Calculated properties

Crystal  Space group  Case  Theory  Remark  Result  measured
ordered K<sub>2</sub>Na<sub>0.5</sub>Li<sub>0.5</sub>BP<sub>2</sub>  Cm  -  r2SCAN meta-GGA  -  energy at which optical absorption first reaches 10 per micrometre 2.656 eV; 589 nm reflectivity 20.34 %; refractive index n (λ = 589 nm) 2.643; Im(ñ) at 589 nm 0.000; refractive index n (λ = 193 nm) 1.721; Im(ñ) at 193 nm 1.195  -
NiAs-type PtSn  P63/mmc  +1.5% biaxial strain in the (11-20) plane  r2SCAN meta-GGA  -  density of states N(E) averaged over approximately E<sub>F</sub> ± 0.2 eV 0.364 states/eV per atom; Fermi velocity averaged over the Fermi surface 9.781 10⁵ m/s; ΔE vs. the undeformed cell 5.523 meV per atom; direction-averaged in-plane stress σ<sub>ip</sub> (positive for tension) 2.930 GPa  -
B2 CoFe  Pm-3m  -  DFT (PBEsol)  -  density of states N(E) averaged over approximately E<sub>F</sub> ± 0.2 eV 0.826 states/eV per atom; Fermi velocity averaged over the Fermi surface 3.617 10⁵ m/s; spin polarization near the Fermi level -62.22 %; largest atomic spin magnetic moment 2.714 Bohr magnetons; magnetocrystalline anisotropy per atom (positive favours an easy axis over an easy plane) 0.000 meV per atom; MAE density (easy axis if positive) 0.000 MJ/m³  ordered moment 2.9 μB (for Fe, ordered alloy, neutron diffraction and magnetometer); Fe0.5Co0.5 (alloy): magnetic anisotropy constant -0.0068 MJ/m³ (293 K, K1; composition in %)
RuPd<sub>2</sub>Pt<sub>6</sub>  Immm  -  PBEsol+DMFT  -  highest long-lived on-site d-electron moment in the paramagnetic (PM) phase 0.775 Bohr magnetons; instantaneous d-shell moment (maximum over sites) 1.743 Bohr magnetons; quasiparticle mass enhancement factor m*/m<sub>b</sub> 1.195  -
C<sub>34</sub>H<sub>20</sub>F<sub>4</sub>O<sub>2</sub>  P-1  at 3 GPa  r2SCAN+D3(BJ)  doubtful  m<sub>e</sub>* 1.93 m₀  -
TaWZr<sub>2</sub>C<sub>4</sub>  R-3m  on the lattice of VWZr2C4  DFT (PBEsol)  -  theoretical bandgap 0.0 eV  -
C<sub>6</sub>H<sub>10</sub>Br<sub>2</sub>HgN<sub>2</sub>S<sub>4</sub>  P-1  at 1.5 GPa  HSE06+D3  -  maximum first-shell H–neighbour separation r<sub>max</sub> 1.094 Å; volumetric change -10.20 %  -
coesite (SiO2)  C2/c  -2% biaxial strain in the (100) plane  GW (G₀W₀@r2SCAN)  -  energy at which optical absorption first reaches 10 per micrometre 10.77 eV; 589 nm reflectivity 4.210 %; refractive index n (λ = 589 nm) 1.516; Im(ñ) at 589 nm 0.000; refractive index n (λ = 193 nm) 1.586; Im(ñ) at 193 nm 0.000  unstrained SiO2 (moganite, C2/c): refractive index 1.52 (at 589 nm, mean index)
LuMnRuGe<sub>2</sub>  I-4m2  -  MS-PBEl  -  magnetic moment 0.6 Bohr magnetons per atom  -
Ni2C  P42/mnm  -  DFT (PBEsol)  -  density of states N(E) averaged over approximately E<sub>F</sub> ± 0.2 eV 0.365 states/eV per atom  -
MnGa<sub>2</sub>Al<sub>6</sub>  P-62m  +2% uniaxial strain along [0001], other dimensions held  r2SCAN+rVV10  doubtful  density of states N(E) averaged over approximately E<sub>F</sub> ± 0.2 eV 0.330 states/eV per atom  -
TaTi<sub>2</sub>  Fd-3m  -  PET-OMat-S (machine-learned potential)  -  mean atomic volume 17 Å³ per atom  -
CuAgAl<sub>2</sub>S<sub>2</sub>Te<sub>2</sub>  C2  P1 order with 50% unlike pairs  HSE06 hybrid DFT  -  formation energy from the elements -0.7 eV per atom  -
ordered Ga<sub>0.75</sub>Al<sub>0.25</sub>N  Cm  -  r2SCAN meta-GGA  -  formation energy from the elements -0.9 eV per atom  -
UFe4C4  I4/m  -  r2SCAN meta-GGA  -  magnetic moment 0.9 Bohr magnetons per atom  -
LaAuCuGa2  P4/nmm  -  SevenNet-l3i5 (machine-learned potential)  -  formation energy from the elements -0.6 eV per atom  -
CuSbAs<sub>2</sub>  I-42d  +1.5% biaxial strain in the (001) plane  SevenNet-0 (machine-learned potential)  -  mean atomic volume 25 Å³ per atom  -
ordered In<sub>0.625</sub>Ga<sub>0.375</sub>P<sub>0.5</sub>As<sub>0.5</sub>  Cm  +1% biaxial strain in the (010) plane  r2SCAN meta-GGA  -  ΔE vs. the undeformed cell 2.118 meV per atom; direction-averaged in-plane stress σ<sub>ip</sub> (positive for tension) 1.399 GPa  -
Pt<sub>4</sub>Cd<sub>3</sub>Al  I4/mmm  -  MACE-MPA-0 (machine-learned potential)  -  single-crystal elastic constant C44 62.64 GPa; ν<sub>VRH</sub> 0.350; polycrystalline P-wave velocity 3.902 km/s; speed of sound (shear waves, polycrystal) 1.873 km/s; Debye temperature from elastic constants 244.9 K  -
Sr<sub>2</sub>ZrO<sub>2</sub>Se<sub>2</sub>  I4/mmm  -  DFT (PBEsol)  -  bulk modulus 79 GPa  -
C<sub>12</sub>H<sub>4</sub>F<sub>4</sub>Cl<sub>2</sub>Se<sub>2</sub>  P-1  -1.5% uniaxial strain along [010], other dimensions held  HSE06+D3  -  theoretical minimum direct band gap 2.644 eV; ΔE vs. the undeformed cell 1.039 meV per atom; uniaxial stress (tension positive) -1.186 GPa  -
Sr<sub>5</sub>Ge<sub>3</sub>O<sub>8</sub>  I4mm  -  DFT (PBEsol)  -  formation energy from the elements -2.1 eV per atom  -
Nb2S3Te  -  sheet, +0.8% uniaxial strain along a shortest lattice vector  PET-OMat-S (machine-learned potential)  -  ΔE vs. the undeformed cell 0.310 meV per atom; uniaxial stress as force per unit width (positive for tension) 0.362 N/m  -
HfFeAs  P-62m  -  r2SCAN meta-GGA  not the ground state  theoretical bandgap 0.0 eV  -
Pt<sub>4</sub>Pd<sub>5</sub>  I4/mmm  at 6 GPa  PET-MAD-S 1.6 (machine-learned potential)  -  mean atomic volume 15 Å³ per atom  -
CsLiZnTe<sub>2</sub>  I-4m2  -  DFT-LDA  -  m<sub>e</sub>* 0.17 m₀  -
VGeO<sub>4</sub>  Pmmm  -  DFT (PBEsol)  -  magnetic moment 0.2 Bohr magnetons per atom  -
Sc4As3  R-3m  at 4 GPa  optPBE-vdW  -  density of states N(E) averaged over approximately E<sub>F</sub> ± 0.2 eV 0.487 states/eV per atom  -
WAu<sub>7</sub>  I4/mmm  -  EAM (force field)  doubtful: it relaxed to a cell whose proportions differ from the given one's by over 8%; without LO-TO splitting  top zone-centre optical mode 129 cm^-1  -
C<sub>6</sub>H<sub>2</sub>Ga<sub>2</sub>Cl<sub>2</sub>O<sub>4</sub>  P-1  -  HSE06+D3  -  theoretical bandgap 2.4 eV  -
InS2  P-3m1  -  DFT (PBEsol)  -  mean atomic volume 20 Å³ per atom  -
BeCd<sub>6</sub>Te<sub>7</sub>  R3  -  HSEsol  -  theoretical minimum direct band gap 1.810 eV  -